With GGA-PBE, we obtain for monoclinic CoNi2Sn2S2 (cobalt nickel tin sulfide) [C2/m] (remark: doubtful: it includes the strain energy of another functional's geometry) an enthalpy of mixing ΔH_mix from the R-3m end members Ni3Sn2S2 and Co3Sn2S2 of 14.72 meV/atom.